DFT results

## L12 CrNi3 [Pm-3m], +2% uniaxial strain along [001], other dimensions held
SevenNet-l3i5 (machine-learned potential) results
lowest optical phonon at the zone centre (negative if imaginary): 151.3 cm⁻¹

## Li₃TaSSe₃ [R3m, rhombohedral]
DFT (PBEsol) results
lowest optical phonon at the zone centre (negative if imaginary): 51.01 cm⁻¹
mean electronic relative permittivity: 3.371
mean lattice thermal conductivity at 300 K: 1.381 W/(m K)
lattice thermal conductivity across the c axis at 300 K: 1.265 W/(m K)
lattice thermal conductivity along the c axis at 300 K: 1.613 W/(m K)
mean lattice thermal conductivity at 300 K with a single isotope of each element: 1.386 W/(m K)

## Ti₂PdAl₃ [R3̄m, rhombohedral], cell parameters taken from Zr₂PdAl₃
MACE-MPA-0 (machine-learned potential) results
lowest optical phonon at the zone centre (negative if imaginary): 74.94 cm⁻¹

## ordered Ga₀.₅Al₀.₅P₀.₅As₀.₅ [R3m, rhombohedral], uniaxially strained by -1% along [0001]
HSE06 hybrid DFT results
lowest optical phonon at the zone centre (negative if imaginary): 80.54 cm⁻¹

## MoPd₄ [R3̄m, rhombohedral], +0.75% equibiaxial strain in (0001)
DFT (PBEsol) results
lowest optical phonon at the zone centre (negative if imaginary): 58.96 cm⁻¹

## PtBiTe [Pmn2₁, orthorhombic]
HSE06 hybrid DFT results
lowest optical phonon at the zone centre (negative if imaginary): 55.82 cm⁻¹

## V₄FeMo₃ [Fmmm, orthorhombic]
HISS results
lowest optical phonon at the zone centre (negative if imaginary): 86.32 cm⁻¹

## ordered MgS₀.₆Se₀.₂Te₀.₂ [R3m, rhombohedral]
MACE-MPA-0 (machine-learned potential) results
lowest optical phonon at the zone centre (negative if imaginary): 31.23 cm⁻¹